Computed values

When tetragonal Cu₄MgNb₂Te₈ [I4̄2m] is calculated with DFT-HSE06, the theoretical Eg is 1.6 eV. When monoclinic Se₂S [P2/c] (temperature: 600, bands: hse06, carriers: holes, doping: 19) is calculated with strained cells' stresses (r2SCAN+rVV10), the longitudinal elastic constant supplied to AMSET is 29 GPa. We ran r2SCAN+rVV10 on monoclinic Li₃ScTi₄Co₂Ni₃Ge₅ [C2] and found that its formation energy is -0.6 eV per atom. We ran DFT-r2SCAN on cubic MgNi₂Ge [Fm3̄m] and found that its total magnetic moment per atom is 0.0 μ_B/atom. We ran Boltzmann equation in r2SCAN on orthorhombic AlAsO₄ [Cmmm] (temperature: 300) and found that its r2SCAN BTE lattice thermal conductivity at room temperature, averaged over x, y and z is 48.97 W m-1 K-1, its lattice thermal conductivity along the least conductive direction at room temperature (BTE, r2SCAN) is 25.65 W m-1 K-1, its max/min LTC anisotropy at room temperature (DFT-r2SCAN + BTE) is 2.70, its mean relative spectral width of the phonon modes at room temperature from Boltzmann transport theory at the r²SCAN level is 0.78 % and its wave-like tunneling fraction of the lattice thermal conductivity at room temperature from the Boltzmann transport equation with r2SCAN is 0.70 %. We ran DFT-r2SCAN on the (112̄4) hexagonal Ba₂Pb surface [P6₃/mmc] and found that its VBM depth below vacuum is 2.5 eV. We ran r2SCAN, for the best-conducting or the mean polarisation on Mg4ZrN3 [R-3m] and found that its lowest plasmon energy for the most conductive or the average polarisation is 2.17 eV. We ran r2SCAN+rVV10 on monoclinic RuAs₄ [C2/c] and found that its total magnetic moment per atom is 0.0 μ_B/atom. We ran DFT-HSE06 on trigonal WO₃ [P3̄] and found that its theoretical Eg is 3.6 eV. In the lab, WO3 (phase not stated) shows a band gap of 2.8 eV (indirect, approximate). We ran r2SCAN with independent particles and HSE06's gap, where absorption reaches 1 per μm on trigonal GaPHI [P3m1] (remark: 1.31 eV above the gap) and found that its threshold energy hν for an absorption coefficient of 1 per micron is 2.79 eV. When orthorhombic LaGaSb₂ [C222₁] is calculated with HSE06+D3, the ρ is 7.22 g/cc and the energy above the convex hull of competing phases is -31 meV per atom. We ran DFT-HSE06 on monoclinic MoBO₃ [C2/c] and found that its total magnetic moment per atom is 0.0 μ_B/atom.